Simulation summary

Calculations on Sn2S3Se in C2/m with r2SCAN+rVV10 (remark: doubtful: it includes the strain energy of another functional's geometry) yield an energy relative to the P-1 ordering of -0.694 meV/atom.

Calculations on CdI2-type NiO$_{2}$ with MS0 yield a calculated bandgap energy of 1.57 eV.